Calculated properties

Compound, Method, Remark, Electronic reaction energy [eV], Reaction free energy with each gas at 1 bar (200 °C) [eV], Reaction free energy with each gas at 1 bar (300 °C) [eV], Reaction free energy with each gas at 1 bar (400 °C) [eV]
reaction MoHCp(CO)3(g) + 1/4 CH3CH2OH(g) → Mo(s) + 13/8 CH2CHCCH(g) + 1/4 CH3CHO(g) + 3/2 CO2(g), r2SCAN+rVV10//rev-vdW-DF2, "this method missed its lab check, putting depositions too far uphill", 3.24, 1.52, 1.18, 0.83